compound	space group	case	functional	remark	result
HZO (HfZrO₄)	P1̄	N interstitial defect, alloy with ordered site occupancies	HSE06	-	N–O nearest-neighbour bond length for charge +3 1.24 Å; N–O nearest-neighbour bond length for charge +2 1.36 Å; N–O nearest-neighbour bond length for charge +1 1.42 Å; N–O nearest-neighbour bond length for charge -1 1.49 Å
hafnium oxide (HfO₂)	P4₂/nmc	N interstitial defect	HSE06	this charge state isn't settled	N–O nearest-neighbour bond length for charge +5 1.22 Å; N–O nearest-neighbour bond length for charge +3 1.37 Å; N–O nearest-neighbour bond length for charge +1 1.41 Å; N–O nearest-neighbour bond length for charge -1 1.45 Å; N–O nearest-neighbour bond length for charge -2 1.45 Å